Crystal  Symmetry  Theory  Remark  Volume [Å³ per atom]
InGa3P3Sb  Cm  PBEsol  -  23
triclinic PtNiGa  P-1, No. 2  r2SCAN  -  13
trigonal Mg₄Pd₂Ag₃  P-3m1, No. 164  r2SCAN+D3(BJ)-ATM  -  17
triclinic CuAg₃Zn₂Si₂S₈  P1, No. 1  PBEsol  -  19
triclinic Sb₂InSe₄Cl  P-1, No. 2  PET-OMAD-S (machine-learned potential)  -  25
orthorhombic LiSrBi  Pnma, No. 62  r2SCAN+D4  -  29
ZrCu2Si2  Fmmm  PBEsol  doubtful: it relaxed to a cell whose proportions differ from the given one's by over 8%  14
ZrAuCu3Ni  R3m  r2SCAN  -  14
Ba2Mg2SiGe  Pmc21  rSCAN  -  28
triclinic Cd₂SiGeP₃As  P1, No. 1  PET-MAD-S 1.6 (machine-learned potential)  -  22
orthorhombic HgZnTe₂  Pna2₁, No. 33  Stillinger-Weber (force field)  -  31
monoclinic Gd₂TaNbO₈  P2, No. 3  PBEsol  -  12
tetragonal TiNbRh₆In₄  I4/mmm, No. 139  MACE-MPA-0 (machine-learned potential)  doubtful: it relaxed to a cell whose proportions differ from the given one's by over 8%  17
monoclinic BaScAuSe₃  P2₁/m, No. 11  PET-MAD-S 1.6 (machine-learned potential)  -  26
V4Pt  R-3m  r2SCAN  -  14
monoclinic Ba₂Ca₂Sn₂AsP₃  Cm, No. 8  HSE06  -  29